{"compound": "trigonal V2Mo2SeTe7", "space_group": "P3m1, No. 156", "method": "LDA+SOC", "average DOS within approximately ±0.4 eV of the Fermi level [states/eV per atom]": 0.473, "maximum atom-resolved spin moment [Bohr magnetons]": 0.723, "maximum absolute m_orb over all atomic sites [Bohr magnetons]": 0.017}
{"compound": "C18H10Cl2O2Se2", "space_group": "P-1", "method": "HSE06+D3", "mean atomic volume [A^3/atom]": 11.8}
{"compound": "rhombohedral V6C3O", "space_group": "R3, No. 146", "method": "PBEsol+DMFT", "max. long-lived d moment (PM state) [Bohr magnetons]": 0.171, "highest instantaneous on-site magnetic moment of the d electrons [Bohr magnetons]": 1.805, "mass enhancement factor": 1.288}
{"compound": "SnBr2", "space_group": "P42/mnm", "method": "DFT (LDA)", "remark": "doubtful: it includes the strain energy of another functional's geometry", "ΔHf [eV/atom]": -0.99, "experiment": "SnBr2 (Pnma): formation enthalpy -63.6 kcal/mol, or -0.919 eV/atom (single crystal, 298 K)"}
{"compound": "rhombohedral LaSn2TaO6", "space_group": "R-3, No. 148", "method": "DFT-r2SCAN", "cell length a [Å]": 6.322, "lattice parameter c [Å]": 13.32, "theoretical density [g/cm³]": 7.060, "mean nearest-neighbour (NN) spacing [Å]": 2.102}
{"compound": "natrochalcite-type RbH3Cu2S2O10", "method": "SevenNet-0 (machine-learned potential)", "remark": "not the ground state", "bulk modulus [GPa]": 29}
{"compound": "CaO2", "space_group": "I4/mmm", "method": "MACE-MPA-0 (machine-learned potential)", "ΔHf [eV/atom]": -2.06, "experiment": "formation enthalpy -157.5 kcal/mol, or -2.277 eV/atom (CaC2 type, 298 K)"}
{"compound": "UCo4Al", "space_group": "F-43m", "method": "DFT-HSE06", "mean atomic volume [A^3/atom]": 12.6}
{"compound": "FeIr4In3", "space_group": "P4/mmm", "system": "-1.2% biaxial strain in the (001) plane", "method": "MACE-MPA-0 (machine-learned potential)", "mean atomic volume [A^3/atom]": 16.3}
{"compound": "tetragonal Zr2TiGa3", "space_group": "P4/mmm, No. 123", "method": "DFT-r2SCAN", "theoretical density [g/cm³]": 6.821, "mean nearest-neighbour (NN) spacing [Å]": 2.771, "cell length a [Å]": 3.518, "lattice parameter c [Å]": 8.644, "avg. 1NN shell distance (Ga site) [Å]": 3.012}
{"compound": "Sr4Al6O12Te", "space_group": "I-43m", "method": "DFT-HSE06", "computed VBM–CBM gap [eV]": 3.85}
{"compound": "monoclinic C5H5FIN", "space_group": "P2_1/m, No. 11", "system": "under an applied pressure of 1.5 GPa", "method": "HSE06+D3", "computed VBM–CBM gap [eV]": 2.99}